[r²SCAN+rVV10] Te3V [Cmcm]: magnetic moment = 0.00 μB per atom
[DFT-r2SCAN] MnPTi [P-62m]: magnetic moment = 0.19 μB per atom
[DFT-r2SCAN] AgGeY2 [P2_1/m]: magnetic moment = 0.20 μB per atom
[DFT-r2SCAN] AgLi3Se8U3 [R-3m]: magnetic moment = 0.00 μB per atom
[DFT-r2SCAN] Mg2Mn3S8Ti [C2/m]: magnetic moment = 0.25 μB per atom
[r²SCAN+U] Cl6Tl3U [P2_1/c]: magnetic moment = 0.30 μB per atom
[DFT-r2SCAN] AgCu2F8Pd [C2/m]: magnetic moment = 0.08 μB per atom
[DFT-r2SCAN] VFeNiAl [F-43m]: magnetic moment = 0.50 μB per atom
[DFT-r2SCAN] Co2Ge2LaMg [P4mm]: magnetic moment = 0.33 μB per atom
[DFT-r2SCAN] IrRhY2 [P4/mmm]: magnetic moment = 0.04 μB per atom
[DFT-r2SCAN] AgCo2La5 [I4/mcm]: magnetic moment = 0.00 μB per atom
[DFT-r2SCAN] Al2Cr3CuS8 [R3m]: magnetic moment = 0.00 μB per atom
[DFT-r2SCAN] AuNi2Ti3 [P-3m1]: magnetic moment = 0.00 μB per atom
[DFT-r2SCAN] Co5NiPt2 [Pbam]: magnetic moment = 1.41 μB per atom
[DFT-r2SCAN] Sc2Ru3Cu [R-3m]: magnetic moment = 0.15 μB per atom
[r²SCAN+rVV10] NaPuTe2 [R-3m]: magnetic moment = 1.25 μB per atom
[DFT-r2SCAN] NiRh2Y3 [P-3m1]: magnetic moment = 0.00 μB per atom
[DFT-r2SCAN] Ba3F10Pa [Cmcm]: magnetic moment = 0.07 μB per atom
[DFT-r2SCAN] LaTiY [P4/nmm]: magnetic moment = 0.22 μB per atom
[r²SCAN+U+rVV10] Cd3Cl8Co [R-3m]: magnetic moment = 0.00 μB per atom
[DFT-r2SCAN] B6CaFe2 [Immm]: magnetic moment = 0.00 μB per atom
[r²SCAN+rVV10] CuSb2F12 (copper(II) hexafluoroantimonate) [P-1]: magnetic moment = 0.00 μB per atom
[r²SCAN+U] Cl2CoCu3H6O6 [P2_1]: magnetic moment = 0.00 μB per atom
[r²SCAN+rVV10] C12H14AgF6N6P [C2/c]: magnetic moment = 0.00 μB per atom
[DFT-r2SCAN] Fe2IrNi6 [C2/m]: magnetic moment = 1.22 μB per atom
[r²SCAN+U+rVV10] Cl8GeMn3 [R-3m]: magnetic moment = 0.00 μB per atom
[r²SCAN+U] BiMn2O12Sr3Ti2 [C2/m]: magnetic moment = 0.00 μB per atom
[DFT-r2SCAN] Mn3NiP4 [Pm]: magnetic moment = 0.00 μB per atom
[r²SCAN+U] F6FeMg2 [P4_2/mnm]: magnetic moment = 0.44 μB per atom
[r²SCAN+U] 9R-cesium nickel trifluoride: magnetic moment = 0.00 μB per atom; vs measured: CsNiF3 (phase not stated): saturation moment per atom 0.12 μB (4.2 K, not the form ordering near 2.7 K)
[r²SCAN+rVV10] Cs2Ce2SeS3 [P3m1]: magnetic moment = 0.00 μB per atom
[DFT-r2SCAN] Ce2FHTe2 [P-6m2]: magnetic moment = 0.33 μB per atom